GGA-PBE run on 3R-CaSi2 (R-3m), C_i×, Si-rich chemical potentials, 48 atoms per supercell, biaxial ε_∥ = -1.2% in (0001) (remark: doubtful: it includes the strain energy of another functional's geometry) finished: formation energy = 2.34 eV
GGA-PBEsol run on CoIr2 (C2/c), (001) surface, 4.3 Å film finished: DOS near E_F (about ±0.2 eV) = 1.639 states/eV per atom, spin polarisation near the Fermi level = -19.15 %